Simulation summary

DFT (PBEsol) predicts that Co [Fm-3m] (in shear on (111) along [1-10], other stresses relaxed) has a shear modulus G at small strain of 91 GPa.